formula, space group, theory, remark, result
R-3m RbSmSe2(10-14) on F-43m GaN(110), -, r²SCAN+rVV10 with HSE06 band edges, 4f levels left out, valence band step from GaN to RbSmSe2 0.189 eV; conduction band step from GaN to RbSmSe2 -0.303 eV
I41/amd Mo2N(001) on Fd-3m Si(100), -, r²SCAN+rVV10, -, minimum distance across the interface d_min 1.82 Å; interface dipole -1.06 eV
P4/nmm PaAs2(001) on C2/m Al2O3(100), -, r²SCAN+rVV10, -, minimum distance across the interface d_min 3.18 Å; interface dipole -0.143 eV
cubic La2O3(110) on cubic NaBr(110), -, r²SCAN+rVV10, -, interfacial work of separation 0.711 J m⁻²; minimum distance across the interface d_min 2.23 Å; interface dipole -0.729 eV
hexagonal MoCoP2, P63/mmc, r2SCAN, -, modulus of rigidity 131 GPa; Young's modulus 328 GPa
monolayer PtS2 on PtTe, -, r²SCAN+rVV10 with HSE06 band edges, "this method failed a lab check: a barrier's change between two contacts, against spectra", Schottky barrier Φn 0.860 eV; Schottky barrier Φp 1.79 eV
"orthorhombic SrSn(001) on tetragonal Bi2O2Se(101), lattice match 2", -, r²SCAN+rVV10, this method failed a lab check: work of separation, interfacial work of separation 1.08 J m⁻²
hexagonal Mg(0001) on bcc Nb(110), -, r²SCAN+rVV10, -, interfacial work of separation 2.59 J m⁻²; minimum distance across the interface d_min 2.96 Å; contact potential difference -0.785 eV
cubic NaCl(100)/rhombohedral NaHoS2(10-14) heterostructure, -, r²SCAN+rVV10 with HSE06 band edges, 4f levels left out, valence band step from NaHoS2 to NaCl -2.58 eV; conduction band step from NaHoS2 to NaCl 0.997 eV
orthorhombic SrNbO3(010) on orthorhombic LaRh(010), -, r²SCAN+rVV10, -, interfacial work of separation 2.86 J m⁻²; minimum distance across the interface d_min 2.61 Å; contact potential difference -0.831 eV
film of orthorhombic BaPd(010) on rhombohedral MgCN2(01-12), -, r²SCAN+rVV10 with HSE06 band edges, this method failed a lab check: a barrier's change between two metals on one substrate, Schottky barrier Φn 1.20 eV; Schottky barrier Φp 3.83 eV
Im-3m Ta(110) on I-42m Cu2CdGeSe4(001), -, r²SCAN+rVV10, this method failed a lab check: work of separation, interfacial work of separation 2.89 J m⁻²